First-principles data

compound  space group  method  result
Y2Sc5Ni2  Cmce  r2SCAN  states at the Fermi level 0.96 per eV per atom
Sr2LaWO6  P-1  r²SCAN+U  energy above hull 84 meV/atom; density 6.57 g/cm³